Within r²SCAN, Be₄CoCu in F-43m, no. 216 is found to have a net spin moment of 0.00 μ_B/atom.
Within r²SCAN, Ba₄OTe₃ in P4/nmm, no. 129 is found to have a net spin moment of 0.00 μ_B/atom.